First-principles data

PBEsol on HSE06 geometries gives the (Mg_{Al}–Zn_{Al}) defect complex in wurtzite aluminium nitride (charge 0, spin 1, about Cs symmetry, nucleus: Zn with 4 N at 1.93 to 2.13 Å, part of the defect, 2.06 Å from the atom with the most spin) (remark: the isotropic part lacks core polarization) an isotropic hyperfine coupling constant of ⁶⁷Zn of -24.1 MHz and a Zn-67 anisotropic HFCC A_dip (A∥ = A_iso + 2A_dip) of 3.44 MHz.